First-principles data

GGA-PBE gives Pd6GeSi2 in P-6 (-0.75% uniaxial strain along [0001]) a calculated VBM–CBM gap of 0.0 eV.
HSE06@PBE gives KBiZr₂O₆ in #123 a calculated lowest direct bandgap of 4.061 eV.
GLLB-SC gives Cu₂Sc₂S₃Se in #5 a calculated lowest direct bandgap of 2.817 eV.
GGA-PBE predicts that Sc₂Cr₅C₄ in #55 has a unit-cell edge length a of 8.276 Å, a lattice constant b of 8.906 Å and a lattice parameter c of 2.957 Å.
rev-vdW-DF2 predicts that Sn₂Mo₂SSe₇ in #156 has a theoretical density of 6.157 g cm⁻³, an avg. NN distance rNN of 2.620 Å, a unit-cell edge length a of 3.613 Å, a lattice parameter c of 24.20 Å and a mean distance d_avg of the 6 nearest atoms from the Mo site of 2.572 Å.
GGA-PBEsol gives Pb4Sb2O in I4/mmm a calculated VBM–CBM gap of 0.0 eV.
DFT-LDA predicts that TaNbC₂ in #174 has a ΔHf of -0.1 eV per atom.
r²SCAN gives Ti₂HfCN₂ in #44 a N(E) within ~0.2 eV of EF of 0.349 states/eV per atom.